Simulation summary

| Crystal | Space group | Theory | Enthalpy of formation [eV per atom] | measured |
|---|---|---|---|---|
| monoclinic Ru2TiCrSrBa2KO12 | P2_1/m | DFT (r2SCAN) | -2.42 | - |
| monoclinic CoMo | P2_1/m | DFT (r2SCAN) | 0.14 | - |
| YHfSnN3 | P3m1 | r2SCAN+rVV10 | -1.34 | - |
| rhombohedral Mn7Ni2Mg11Ge10O40 | R-3m | r2SCAN+U | -2.31 | - |
| tetragonal Sc4N | P4/mmm | DFT (r2SCAN) | -0.75 | - |
| Suzuki phase MgLi6F8 | - | DFT (r2SCAN) | -3.26 | - |
| monoclinic Fe2CaSrAs3P | Pm | DFT (r2SCAN) | -0.78 | - |
| V3Tc4Mn | Im-3m | r2SCAN+rVV10 | -0.33 | - |
| monoclinic MnK2Br4Cl2 | C2/m | r2SCAN+U+rVV10 | -1.40 | - |
| Na9In6VS16 | P2 | hybrid DFT (HSE06) | -1.00 | - |
| KAu | Fm-3m | DFT (r2SCAN) | -0.26 | - |
| monoclinic UAu2Te6 | P2_1/m | r2SCAN+rVV10 | -0.33 | - |
| orthorhombic Cu3Ir7Ta30 | Pmmm | DFT (r2SCAN) | -0.34 | - |
| monoclinic SrK3F5 | P2_1/m | DFT (r2SCAN) | -3.33 | - |
| rhombohedral BiGeTe3 | R3m | r2SCAN+rVV10 | -0.10 | - |
| triclinic Fe5B12N12Se2S3 | P1 | DFT (r2SCAN) | -1.09 | - |
| monoclinic MoZn4N4 | P2_1/c | DFT (r2SCAN) | -0.25 | - |
| As2Te3 | P63 | r2SCAN+D4 | 0.06 | As2Te3 (C2/m): formation enthalpy -9 kcal/mol (298 K) |
| monoclinic KP3I4 | P2_1/c | r2SCAN+rVV10 | -0.42 | - |
| Ti2MnNiGe2 | Pmn21 | r2SCAN+rVV10 | -0.62 | - |
| orthorhombic SnCdLi2Ge | Imma | DFT (r2SCAN) | -0.25 | - |
| monoclinic NaC2O2 | P2_1/c | DFT (r2SCAN) | -1.07 | - |
| triclinic WSc2MgO4N2 | P1 | DFT (r2SCAN) | -2.56 | - |
| CoSn2 | I4/mcm | DFT (r2SCAN) | 0.11 | - |
| tetragonal Ru2Co2YLa | P-4m2 | DFT (PBEsol) | -0.12 | - |
| tetragonal Be2SiC2 | P-4m2 | r2SCAN+rVV10 | -0.07 | - |
| Sr2YAlO5 | Pnma | DFT (r2SCAN) | -3.34 | - |
| monoclinic CoSrO2F | P2_1 | hybrid DFT (HSE06) | -2.47 | - |
| monoclinic VRhInO6 | P2_1 | DFT (r2SCAN) | -1.73 | - |
| NdRu2O5 | P2/c | DFT (r2SCAN) | -1.55 | - |
| cubic WMn2Si | Fm-3m | DFT (r2SCAN) | -0.13 | - |
| monoclinic GaCuSi2N4 | Pc | DFT (r2SCAN) | -0.82 | - |